First-principles data

PBEsol+D3(BJ) predicts that SnGe2SiTe2S6 (P1) (remark: doubtful: it includes the strain energy of another functional's geometry) has an energy relative to the composition-weighted average of SnGe2SiTe8 and SnGe2SiS8 in their P-4 forms of 22.92 meV per atom.